Computed values

At the CCSD(T)//ωB97X-D3(BJ) level, the exchange reaction Nb(CH3)3Cl2(g) + BH3(g) → NbH(CH3)2Cl2(g) + BH2CH3(g) (remark: not checked against measurements) shows a ΔHr(T = 298 K) of -17.5 kJ/mol.